Calculated properties

Q: What does r2SCAN+rVV10 give for zinc blende AlN co-doped with 25% Zn and 25% Sn on the cation sites (zero stress, one Al<sub>24</sub>Zn<sub>12</sub>Sn<sub>12</sub>N<sub>48</sub> special quasirandom structure (SQS)) (remark: not checked against measurements)?
A: The a is 4.556 Å.

Q: What does DFT-PBEsol give for Zr-substituted ZnO in the zinc blende structure, 2.08% of cation sites, charge-balanced by empty cation sites (2.08% of cation sites) (zero stress, one Zn<sub>46</sub>ZrO<sub>48</sub> special quasirandom structure (SQS)) (remark: not checked against measurements)?
A: The a is 4.558 Å.

Task: estimate the DFT-PBEsol result for zinc blende GaN co-doped with 25% Mg and 8.33% W on the cation sites (zero stress, one Ga<sub>32</sub>Mg<sub>12</sub>W<sub>4</sub>N<sub>48</sub> special quasirandom structure (SQS)) (remark: not checked against measurements).
Answer: a 4.576 Å

Task: estimate the r2SCAN+rVV10 result for zinc blende AlN co-doped with 16.7% Ca and 16.7% Ge on the cation sites (zero stress, one Al<sub>32</sub>Ca<sub>8</sub>Ge<sub>8</sub>N<sub>48</sub> special quasirandom structure (SQS)) (remark: not checked against measurements).
Answer: a 4.514 Å